Simulation summary

We ran the study of a defect in HSE06 (with r²SCAN+rVV10's lattice and size correction) on substitutional Ga on the Ge site in Bi₂GeTe₄ [R3̄m] and found that its E_C − E_D (HSE06) is 0.72 eV, its HSE06 defect acceptor level above the VBM is 0.28 eV and its distance of the deepest charge transition level from the closer band edge, calculated with HSE06 is 0.28 eV. We ran r2SCAN on CuIr₆O₃₆Sc₁₇ [P1] (remark: the magnetic order is undecided) and found that its magnetic moment per atom is 0.03 μB/atom. We ran r²SCANh on Mg₃SeTe₂ [Cc] and found that its average volume per atom is 31.0 Å³/atom. We ran r2SCAN on a calcite-type titanium(III) borate(101̄4) slab and found that its surface energy is 0.96 J m⁻². When Zr2Mo2C3 [C2/m] is calculated with r2SCAN, the computed energy band gap is 0.00 eV. When CaSiP2 [P41212] is calculated with DD-RSH-CAM, the computed E_g^dir − E_g (DD-RSH-CAM) is 0.00 eV. When InB15As8P8 [C2] is calculated with r²SCANh, the computed energy band gap is 1.28 eV. When CaIrO3-type aluminum(III) oxide is calculated with r²SCAN+rVV10, averaged at 300 K, the direction-averaged hole mass is 1.19 m_0. When a Th6Mn23-type Fe₂₃Y₆(100) slab is calculated with r2SCAN, the adsorption energy of the undissociated CH₄ molecule with the r²SCAN meta-GGA is -0.23 eV. When an Ag₂MgS₄Si(101) slab [Pc] is calculated with r2SCAN, the surface energy is 0.47 J m⁻². When As₃Se₂Te [P3̄m1] is calculated with r²SCAN+D4, the bulk modulus is 38 GPa. When the (111) surface of Ba16Ag8Sc7GaO32 [I4/mmm] is calculated with r2SCAN, the surface energy is 0.89 J m⁻². We ran r²SCAN+rVV10 on Sb₃Sc₁₀Te₃ [P2₁/m] and found that its magnetic moment per atom is 0.00 μB/atom. When a MnPd₂(012) slab [Pnma] is calculated with r2SCAN, the surface energy is 1.70 J m⁻². When Ca₄Ge₂O [P2₁/m] is calculated with r2SCAN, the calculated density is 3.00 g/cm3, the energy relative to the most stable decomposition products is 169 meV/atom, the atomization energy per atom is 4.00 eV per atom and the electronic density of states at the Fermi level N(E_F) is 0.05 per eV per atom. When GaNi₆Ta [P4/mmm] is calculated with r2SCAN, the shear modulus is 107 GPa and the E is 277 GPa. When Co₄Ga₃Ge [R3] is calculated with r2SCAN, the average volume per atom is 12.2 Å³/atom. When the (20-21) surface of CeCo3Cu2 [P6/mmm] is calculated with RPBE, the workfunction is 3.74 eV. We ran r²SCAN+rVV10 on InS₆Y₃ [Cmc2₁] and found that its computed minimum vertical gap between the valence and conduction bands is 2.54 eV. When Yb on In's site in In2S3 [I41/amd] is calculated with the study of a defect (r²SCAN, against HSE06's band edges), the mid-gap defect formation energy in the most favourable chemical-potential limit is 0.44 eV. When Cu₃Se₂TaTe₂ [Cmm2] is calculated with HSE06, the computed minimum vertical gap between the valence and conduction bands is 2.38 eV and the bandgap calculated with spin–orbit coupling (SOC) is 1.75 eV. We ran r2SCAN on AgCd2AlTe4 [I-42m] and found that its enthalpy of formation is -0.50 eV per atom. We ran r²SCAN+U on Ba₇O₂₄U₇ [P1] and found that its computed energy band gap is 1.20 eV. When HgSb4Te7 [P-3m1] is calculated with optB86b-vdW, the calculated density is 6.90 g/cm3 and the energy relative to the most stable decomposition products is 8 meV/atom.